The reaction SnH4(g) + H* → SnH3* + H2(g) (exchange with a surface group; the two bonds swap partners) at a surface Ge atom next to Ge on H-terminated Si(001)-(2×1) (2.36 nm² simulation cell) was studied in rev-vdW-DF2//r²SCAN+rVV10 (remark: not checked against measurements), where its binding energy before reaction (negative if bound) equals -0.21 eV, its E_rxn (separated products vs. separated reactants) equals -0.69 eV, its reaction energy from separated reactants to adsorbed products, before desorption equals -0.71 eV and its desorption energy of the gaseous product equals 0.02 eV.

The etch step (*O)3SiF + HCl(g) → (*O)2SiClF + *OH (HCl breaking the Si-O back bond) on α-cristobalite SiO2(101) with a surface fluorine density of 4.9 nm⁻² (lateral cell size: 1.63 nm²) was studied in RPBE//r²SCAN+rVV10 (remark: not checked against measurements), where its binding energy of the reactant to the surface (negative if bound) equals 0.11 eV, its energy change on forming the product from the separated reactants equals 1.34 eV and its relative energy of the product at the best site found (separated reactants as zero) equals 0.53 eV.

The reaction SiH4(g) → SiH3* + H* (dissociative adsorption) at two neighbouring rebonded atoms at a step's foot (bare Si and bare Si) on clean stepped Si(001)-2×1 with rebonded SB steps (4.73 nm² simulation cell) was studied in rev-vdW-DF2//r²SCAN+rVV10 (remark: not checked against measurements; the steps were kept buckled, though a level form with spins is lower in some methods), where its binding energy before reaction (negative if bound) equals -0.41 eV.